RPBE//rev-vdW-DF2 run on Ti(NH)Cl* → TiNCl* + H* on N/Ti-terminated TiN(100) (remark: the barrier may be too low, as DFT didn't follow the whole path) finished: Ea from the adsorbed reactant = 0.98 eV
optB88-vdW//rev-vdW-DF2 run on elementary step CCCC* → CCC* + C* on RuAl(100) with Al termination (remark: the same calculation in rev-vdW-DF2 missed its lab check) finished: Ea from the adsorbed reactant = 1.91 eV
RPBE//rev-vdW-DF2 run on fragmentation of surface-bound MoO(HCl)(NH2) into surface-bound MoO(NH2) and HCl on the (001) face of beta-Mo2N terminated by molybdenum and nitrogen (remark: only an estimate, as no saddle converged; the top lies below the separated reactants or products) finished: Ea from the adsorbed reactant = -0.03 eV
optB88-vdW//rev-vdW-DF2 run on the reaction SiF2I2* → SiF2I* + I* on Si-terminated tetragonal WSi2(112) (remark: the same calculation in rev-vdW-DF2 missed its lab check) finished: Ea from the adsorbed reactant = 0.19 eV, transition-state energy relative to the gas-phase reactant = -0.47 eV
r2SCAN+rVV10//rev-vdW-DF2 run on SiI2(CH3)2(a) → SiI(CH3)2(a) + I(a) on the Mo(110) facet (remark: the same calculation in rev-vdW-DF2 missed its lab check; it probably has a faster way to split; further bonds break past the saddle) finished: Ea from the adsorbed reactant = 0.04 eV, transition-state energy relative to the gas-phase reactant = -1.57 eV
r2SCAN+rVV10//rev-vdW-DF2 run on surface reaction cyclo[C(CH3)CH2CH2CH2CH](ads) → cyclo[C(CH3)CH2CH2CHCH](ads) + H(ads) on Ir(111) (remark: the same calculation in rev-vdW-DF2 missed its lab check) finished: Ea from the adsorbed reactant = 0.41 eV, transition-state energy relative to the gas-phase reactant = -1.34 eV
rev-vdW-DF2 run on CH2NC(CH2)N* → CH2CN* + CH2N* on Si-terminated NiSi2(111) (remark: this method missed its lab check) finished: Ea from the adsorbed reactant = 0.68 eV
r2SCAN+rVV10//rev-vdW-DF2 run on the reaction CH* → C* + H* on Cu(111) (remark: the same calculation in rev-vdW-DF2 missed its lab check) finished: Ea from the adsorbed reactant = 1.82 eV
RPBE//rev-vdW-DF2 run on BOC(CH3)(CHC(CH3)(O))(a) fragmentation to acac(a) + B(a) on (0001)-oriented ruthenium, acac: acetylacetonate finished: Ea from the adsorbed reactant = 1.24 eV
RPBE//rev-vdW-DF2 run on the reaction Cu(hfac)2* → Cu(CF3C(O)CC(CF3)O)(hfac)* + H* on Al-terminated θ-CuAl2(001) precovered with 0.5 hfac per nm², 1.83 nm² cell, hfac: hexafluoroacetylacetonate (remark: an adsorbed state may be short-lived; it may split as it lands; the surface itself rearranges) finished: Ea from the adsorbed reactant = 2.47 eV
RPBE//rev-vdW-DF2 run on surface decomposition of CNH2* to CNH* + H* on the Si termination of tetragonal-phase MoSi2(112) finished: Ea from the adsorbed reactant = 1.22 eV
rev-vdW-DF2 run on the reaction CH3NCCH2* → CH3NCCH* + H* on Sc/Si-terminated ScSi(010) (axes c < a < b) (remark: this method missed its lab check) finished: Ea from the adsorbed reactant = 0.87 eV, transition-state energy relative to the gas-phase reactant = -1.89 eV
r2SCAN+rVV10//rev-vdW-DF2 run on CH2C(O)CHC(CH2)O(a) → CH2C(O)CHC(CH)O(a) + H(a) on the Co(0001) facet (remark: the same calculation in rev-vdW-DF2 missed its lab check) finished: Ea from the adsorbed reactant = 0.98 eV
optB88-vdW//rev-vdW-DF2 run on acetylacetonate release SiClOC(CH3)(CHC(CH3)(O))* → acac* + SiCl* on mixed Co/Si-terminated CoSi2(110), acac: acetylacetonate (remark: the same calculation in rev-vdW-DF2 missed its lab check) finished: Ea from the adsorbed reactant = 0.81 eV
rev-vdW-DF2 run on the reaction Al(CH3)2Cl2* → Al(CH3)Cl2* + CH3* on Al-terminated Al3Ta(110) (remark: this method missed its lab check; a lower path, on which other bonds change too, may exist) finished: Ea from the adsorbed reactant = 1.09 eV
rev-vdW-DF2 run on AlH(CH3)Cl* → Al(CH3)Cl* + H* on the Al-terminated Al3Ti(110) surface (remark: this method missed its lab check) finished: Ea from the adsorbed reactant = 0.37 eV, transition-state energy relative to the gas-phase reactant = -1.42 eV
RPBE//rev-vdW-DF2 run on acac ligand fragmentation (acac* → CH3C(O)CHC(CH2)O* + H*) on Ni(111), acac: acetylacetonate finished: Ea from the adsorbed reactant = 0.65 eV
rev-vdW-DF2 run on the reaction Rh(C2H4)F5* → RhF5* + C2H4* on Rh(111) (remark: this method missed its lab check) finished: Ea from the adsorbed reactant = 1.46 eV
RPBE//rev-vdW-DF2 run on the reaction SiH2Cl2* → SiH2Cl* + Cl* on Ni/Si-terminated NiSi(111) precovered with 1.9 acac per nm², 1.54 nm² cell, acac: acetylacetonate (remark: the reactant is unbound in this method, so this means little) finished: Ea from the adsorbed reactant = 0.18 eV
rev-vdW-DF2 run on the reaction AlH2F* → AlHF* + H* on Al/Rh-terminated RhAl(110) (remark: this method missed its lab check) finished: Ea from the adsorbed reactant = 0.02 eV, transition-state energy relative to the gas-phase reactant = -3.05 eV
RPBE//rev-vdW-DF2 run on CH2NCHC* → CHNCHC* + H* on Co/Si-terminated CoSi(100) finished: Ea from the adsorbed reactant = 0.66 eV
r2SCAN+rVV10//rev-vdW-DF2 run on the reaction SiCl3N(CH3)2* → SiCl2N(CH3)2* + Cl* on Ni-terminated δ-Ni2Si(100) (axes b < a < c) (remark: the same calculation in rev-vdW-DF2 missed its lab check) finished: Ea from the adsorbed reactant = 0.45 eV, transition-state energy relative to the gas-phase reactant = -1.26 eV
optB88-vdW//rev-vdW-DF2 run on NO* → N* + O* dissociation on Si-terminated RhSi(011) (MnP type, axes b < a < c) (remark: the same calculation in rev-vdW-DF2 missed its lab check) finished: Ea from the adsorbed reactant = 0.35 eV
optB88-vdW//rev-vdW-DF2 run on reaction AlH2(N(CH3)2)* → AlH(N(CH3)2)* + H* on Al-terminated γ-TiAl(110) (remark: the same calculation in rev-vdW-DF2 missed its lab check; the saddle is mainly another motion than the bond's breaking) finished: Ea from the adsorbed reactant = 0.17 eV, transition-state energy relative to the gas-phase reactant = -2.08 eV